Simulation summary

Zn2Sn2As3Sb [C2] | MACE-MPA-0 (machine-learned potential) | lowest q = 0 optical phonon frequency ν_opt (minus sign if imaginary): 55.87 1/cm
VRh [Cmmm], -0.8% uniaxial strain along [001] | HSE06 | lowest q = 0 optical phonon frequency ν_opt (minus sign if imaginary): 155.2 1/cm
Al3B3As4Sb2 [P3m1], (0001) in-plane biaxial strain of +1.5%, no out-of-plane cell relaxation | PBEsol | lowest q = 0 optical phonon frequency ν_opt (minus sign if imaginary): 40.40 1/cm
Pt9CoMn2 [P-3m1] | r2SCAN (remark: not the ground state) | lowest q = 0 optical phonon frequency ν_opt (minus sign if imaginary): 73.07 1/cm
In6Al2O [Fm-3m] | HSE03 | lowest q = 0 optical phonon frequency ν_opt (minus sign if imaginary): -41.18 1/cm
HfPtSi [F-43m] | PET-MAD-S 1.6 (machine-learned potential) | lowest q = 0 optical phonon frequency ν_opt (minus sign if imaginary): 183.5 1/cm
MgCa2S3 [Immm] | PBEsol | lowest q = 0 optical phonon frequency ν_opt (minus sign if imaginary): 108.2 1/cm
Ta2CSi [Pmn21] | MACE-MPA-0 (machine-learned potential) | lowest q = 0 optical phonon frequency ν_opt (minus sign if imaginary): 83.61 1/cm
Ag2CuAsS4 [I-42m] | PBEsol | lowest q = 0 optical phonon frequency ν_opt (minus sign if imaginary): 46.96 1/cm
HfZrS3Te [Cm], -1.5% biaxial strain in the (100) plane | r2SCAN+D3(BJ) | lowest q = 0 optical phonon frequency ν_opt (minus sign if imaginary): 67.35 1/cm
ZnSbSe2S [P-1] | rVV10 | lowest q = 0 optical phonon frequency ν_opt (minus sign if imaginary): 18.11 1/cm
TiHfMg2O6 [R3], +1.5% strain applied along the [0001] axis | PBEsol | lowest q = 0 optical phonon frequency ν_opt (minus sign if imaginary): 184.5 1/cm | one-third of the trace of the high-frequency dielectric tensor: 4.720 | isotropically averaged refractive index n(λ → ∞): 2.172 | birefringence (ne − no): -0.040
Bi3SbSe6 [R3m] | r2SCAN+D3(BJ) | lowest q = 0 optical phonon frequency ν_opt (minus sign if imaginary): 16.27 1/cm
MgZn5O6 [P-3m1] | MACE-MPA-0 (machine-learned potential) | lowest q = 0 optical phonon frequency ν_opt (minus sign if imaginary): 63.74 1/cm
Al3Ir2Mn [P4/mmm] | SOGGA | lowest q = 0 optical phonon frequency ν_opt (minus sign if imaginary): 102.4 1/cm
V4NbZr [F-43m], +1% strain applied along the [111] axis | PET-OMAD-S (machine-learned potential) | lowest q = 0 optical phonon frequency ν_opt (minus sign if imaginary): 129.7 1/cm